Computed values

| Compound | Theory | Electrically active surface concentration [10¹⁹ cm⁻³] |
|---|---|---|
| 30 nm of Ge with 1×10²⁰ cm⁻³ Ga on 1×10¹⁷ cm⁻³ P, after 26 s at 700 °C | VASP (r2SCAN) with the Fermi model | 10.0 |